Simulation summary

compound & symmetry & case & method & result \\
\hline
NaLa3Fe2O9 & P3c1 & - & r²SCAN+U & average volume per atom 12 Å³/atom \\
(C$_2$H$_3$N)$_2$(Br$_2$) & C2/m, monoclinic & - & vdW-DF2 & enthalpy of formation 0.0 eV/atom \\
LaYNiO$_4$ & Cmc2$_1$, orthorhombic & - & r²SCAN+U & average volume per atom 13 Å³/atom \\
FeSbO$_4$ (iron antimonate) & Cmmm, orthorhombic & transition: Néel & r²SCAN+U fit to orders & Weiss temperature θ from a fit to spin-configuration energies -152 K \\